Computed values

With RPBE//rev-vdW-DF2, we obtain for CHCCCH adsorbed on Mo(321) (remark: the same calculation in rev-vdW-DF2 missed its lab check) a surface binding energy of the adsorbate, E_b (negative if bound) of -4.49 eV and an E_form using CH4 gas and H2 gas as references of 4.53 eV.

Calculations on the reaction Al(C2H5)3* + RuCl4* → Al(C2H5)3Cl* + RuCl3* on Al-terminated RuAl(100) with optB88-vdW//rev-vdW-DF2 (remark: the same calculation in rev-vdW-DF2 missed its lab check; close to its periodic image, so may depend on the cell's size; only an estimate, as no saddle converged) yield an activation energy relative to the separately adsorbed reactants of 0.31 eV.

With r2SCAN+rVV10, we obtain for polar orthorhombic (Pca21) ZrO2 with Ca on 3.12% of the cation sites and Ta on 6.25% of the cation sites (stress-free, one quasi-random Zr29Ta2CaO64 cell, single domain, axis 1 the long one and 3 along the polarization as counted from fluorite) (remark: not checked against measurements) a piezoelectric coefficient e33 of -1.62 C/m2, a piezoelectric coefficient e31 of -1.75 C/m2, a piezoelectric coefficient e32 of -1.85 C/m2, a piezoelectric coefficient e15 of -0.24 C/m2 and a piezoelectric coefficient e24 of 0.76 C/m2.

With r2SCAN, we obtain for H_i point defect near the interface of a-ZrO2 on a-SiO2 (depth of 1.3 Å in amorphous SiO2 from interface 1, 1 O neighbor(s) in charge state +1, 1 Si neighbor(s) in charge state -1) (remark: one site in one model; a metastable level in HSE06; the H stays a proton, with its electrons on the stack's own atoms; its depth differs with its charge; the same calculation in HSE06 missed its lab check) a (0/-1) charge transition level above the VBM of amorphous ZrO2 of 1.46 eV.

With HISS, we obtain for a vacancy of O in β-Ga2O3 [C2/m] (on the O site with 3 Ga neighbours at a mean 1.87 Å, net spin 1 μB at charge +1 and 0 μB at charge 0, in a metastable form at charge +1) (remark: one charge is never the lowest (negative U); the host also self-traps holes; such barriers missed their lab check, and real ones can be far lower) a classical h⁺ capture barrier (CCD curve crossing, q_initial = 0) of 0.39 eV and a Marcus barrier for hole capture in charge state 0 of 0.24 eV.

With transition-state theory on RPBE//r2SCAN+rVV10, we obtain for the etch step (*NH)2(*O)SiF + H2O(g) → (*NH)(*O)SiF(OH) + *NH2 (H2O breaking the Si-N back bond; NH in place of two of the site's O neighbours) on α-cristobalite SiO2(101) with 4.9 ≡Si-OH per nm² (one OH per surface Si bearing it) (A = 1.63 nm² per surface cell) (remark: r2SCAN+rVV10 missed its lab check on barriers) a log10 of the rate of passing over the activation barrier in s⁻¹ per available site, gas reactant at 1 Torr, 25 °C of -17.2, a log10 of the rate of passing over the activation barrier in s⁻¹ per available site, gas reactant at 1 Torr, 250 °C of -9.1, a log10 of the rate of passing over the activation barrier in s⁻¹ per available site, gas reactant at 1 Torr, 600 °C of -4.7, a log10 of the rate constant (s⁻¹) from the adsorbed state at 25 °C of -10.9 and a log10 of the rate constant (s⁻¹) from the adsorbed state at 250 °C of -1.1.

With r2SCAN ΔSCF on r2SCAN+rVV10 geometries, we obtain for a surface F atom (bonded to 3 Ti; level with the surface's top heavy atom; one of 12 alike) of TiN(111), with a full layer of F in the places of the next N (remark: its lab check passed, but had no case like this; an idealized termination) a F 1s binding energy (referenced to the Fermi level, calibrated to one measured line) of 686.03 eV.

Calculations on a Mg atom occupying a Zn lattice site adjacent to a missing Zn atom (Mg_{Zn}–v_{Zn}) in indium gallium zinc oxide (InGaZnO4) [P2/m, No. 10] (Ga and Zn ordered in rows, charge -1, spin 1/2, about C1 symmetry, nucleus: Ga with 5 O at 1.87 to 2.15 Å, 1.89 Å from the atom with the most spin) with r2SCAN on HSE06 geometries (remark: this charge is never the stable one) yield an e²qQ/h for ⁶⁹Ga of -10.2 MHz and a spin density integrated over the atom's Voronoi cell of -0.009 electrons.

Calculations on a C atom (in C5H7O; bonded to O and 2 C) of reacted acetylacetone (enol) (split into C5H7O (on Ta) and OH (on Ta)) on adsorbate-free cubic-phase TaN(100) with structural distortion (surface coverage 0.65 nm⁻²) with PBEsol ΔSCF on r2SCAN+rVV10 geometries (remark: not checked against measurements; the thin slab distorts; the surface is metastable, as it has a lower form; the slab is probably too thin, so it may be 0.4 eV off; other products may be lower) yield a core-level C 1s binding-energy shift (relative to C bonded to O and 2 C in gaseous Hacac, 1.25, 1.43 and 1.50 Å from its heavy neighbours, after adding the adsorbate-free surface's work function) of -4.12 eV.

With HSE06-D3(BJ)//r2SCAN+rVV10, we obtain for the reaction SiH3CH3(g) → SiH2CH3* + H* (dissociative adsorption) at neighbouring atoms of two dimers in one row (bare Si and bare Si) on clean Si(001)-(2×1) (lateral cell area of 2.36 nm²) (remark: not checked against measurements; a state with two lone dangling bonds may have a lower, spin-polarized form) an E(product) − E(separated reactants) of -2.21 eV.

Calculations on a free-standing (110) film of 4 cation layers cut from rutile (P42/mnm) TiO2 (2×1 cell, with 1 × (O replaced by 2 F) on each face per 38 Å² cell) with r2SCAN+rVV10 (remark: not checked against measurements) yield a surface stress σ_s parallel to the 5.90 Å side of the cell (+ tensile, − compressive) of 1.05 N/m, a τ_⊥ (surface stress normal to the 5.90 Å cell edge, tension positive) of 1.51 N/m and an absolute shear surface stress along the 5.90 Å lattice vector of 0.00 N/m.

Calculations on the reaction O-H* + SiMe3(NC4H8) → O-SiMe3* + pyrrolidine (first ligand exchange) on hydroxyl-covered α-Al2O3(0001) surface bearing 15.3 bridging OH groups nm⁻² (lateral cell area of 1.37 nm²) with rev-vdW-DF2//r2SCAN+rVV10 (remark: r2SCAN+rVV10 missed its lab check on barriers) yield an activation barrier relative to the adsorbed state of 2.00 eV, a transition-state energy relative to the separated reactants of 1.22 eV, a ΔE‡_rev (adsorbed products) of 1.97 eV and an E_a,overall incl. desorption (largest energy increase from any state to a later one) of 2.00 eV.

Calculations on the reaction Mo(MeCp)(CO)2(NO) → Mo(MeCp)(CO)(NO)* + CO* (Mo(MeCp)(CO)2(NO) = dicarbonyl(methylcyclopentadienyl)(nitrosyl)molybdenum) on clean cobalt (0001) surface (slab cell with a surface area of 0.84 nm²) with rev-vdW-DF2//r2SCAN+rVV10 (remark: not checked against measurements) yield an adsorbed-product state energy with respect to the isolated reactants of -3.24 eV.

Calculations on a free-standing (011) slab of polar orthorhombic (Pca21) HfO2 with 8 cation layers (P ∥ c, 4 H2O(ads) per face, 37 Å² cell) with r2SCAN+rVV10 (remark: not checked against measurements) yield an eff. coordination no., cation layer 7 from the positive-polarization side of 6.7 and an eff. coordination no., cation layer 8 from the positive-polarization side of 6.6.

As measured, BaPd2As2 (I4/mmm) has a = 4.487, c = 20.635 Å (second tetragonal structure, I4/mmm, single crystal). With r2SCAN, we obtain for barium palladium arsenide (BaPd2As2) [I4/mmm, No. 139] a unit-cell edge length a of 4.528 Å and a length of lattice vector c of 20.694 Å.

Calculations on a C atom (in C2H3O2; bonded to 3 H and C) of reacted acetic acid (split into C2H3O2 (on Zr) and H (on O)) on bare monoclinic ZrO2(-111) (coverage 0.75 per nm²) with r2SCAN+rVV10 (remark: other products may be lower) yield a r(C-H) of 1.09 Å, a bond length d(C-C) of 1.50 Å and a height above the topmost non-hydrogen atom of the adsorbate-free surface of 3.0 Å.

Calculations on the gas-phase dissociative ionization e⁻ + SiH3SiH → Si(SiH3) + H⁺ + 2 e⁻ with PBE0-D3(BJ)//ωB97X-D3(BJ) (remark: not checked against measurements) yield a thermochemical threshold at 0 K of 16.68 eV.

Calculations on scandium-doped wurtzite GaN (8.33% of cation sites) ((0001) epitaxial film, +2% biaxial strain, alloy modeled by one Ga44Sc4N48 SQS) with r2SCAN+rVV10 (remark: this method missed its lab check) yield an ordinary component of the high-frequency dielectric tensor, E ⊥ c of 5.65 and a high-frequency dielectric constant parallel to the c axis of 5.69.

With scalar-relativistic r2SCAN, we obtain for the F–Se pair (neutral atoms, isolated) (lowest electronic state identified) a HOMO energy at 1 Å of -3.86 eV, a HOMO energy at 1.1 Å of -4.08 eV, a HOMO energy at 1.2 Å of -4.35 eV, a HOMO energy at 1.3 Å of -4.67 eV, a HOMO energy at 1.4 Å of -4.99 eV and a HOMO energy at 1.5 Å of -5.31 eV.

Calculations on the Sn–Bi pair (neutral atoms, isolated) (energies in the center-of-mass system, classical scattering by the repulsive branch of the lowest state identified) with scalar-relativistic LDA (remark: not checked against measurements) yield a momentum-transfer cross section at 100 eV of 5.91 Å², a momentum-transfer cross section at 300 eV of 3.94 Å², a momentum-transfer cross section at 1000 eV of 2.31 Å² and a momentum-transfer cross section at 3000 eV of 1.29 Å².

Calculations on the reaction N-GaMe2* + NH2 → N-GaMe(CH2)* + NH3 (hydrogen abstraction by a radical; following N-H* + GaMe3 → N-GaMe2* + CH4; the grafted Ga is bonded to one N and one NH2 of the surface) on GaN(10-10) surface with one NH2 bonded to each topmost Ga atom and one H to each topmost N atom (lateral cell size 0.99 nm²) with RPBE//r2SCAN+rVV10 (remark: not checked against measurements) yield an energy barrier relative to the adsorbed reactants of 0.18 eV, a transition-state energy relative to the separated reactants of 0.16 eV, a ΔE‡_rev (adsorbed products → TS) of 0.61 eV and an overall ΔE‡ including the desorption step (greatest rise from any state to any that follows it) of 0.18 eV.

Calculations on the first intermediate of Si-N bond cleavage by HF2⁻ in the silicon nitride cluster model Si(NH2)2(OH)-NHSiH3 in aqueous solution (3 further explicit waters, etchant at 1 mol/L, associative path; at this point: adduct) with ωB97M-V/SMD//B3LYP-D4 yield a WBI of the Si–N bond to the leaving group of 0.75, an IAO charge on the central Si atom of 1.81 e, an IAO atomic charge on the departing N atom of -1.19 e and a Si-F WBO (newly formed bond) of 0.47.

With r2SCAN+rVV10//rev-vdW-DF2, we obtain for the reaction Rh(CH2CHCH2)3(g) + 51/2 H2O2(g) → Rh(s) + 9 CO2(g) + 33 H2O(g) (remark: this method missed its lab check, putting depositions too far uphill) a ZPE-uncorrected reaction energy (electronic energies only) of -83.14 eV, a Gibbs reaction energy at 200 °C, all gases at 1 bar each of -93.58 eV, a Gibbs reaction energy at 300 °C, all gases at 1 bar each of -95.65 eV and a Gibbs reaction energy at 400 °C, all gases at 1 bar each of -97.66 eV.

Calculations on splitting of chemisorbed SiF3N(CH3)2 into adsorbed SiF2N(CH3)2 and a fluorine adatom on Si-terminated MoSi2(112) with the tetragonal structure with optB88-vdW//rev-vdW-DF2 (remark: not checked against measurements) yield an energy of reaction with all species adsorbed separately of -1.00 eV.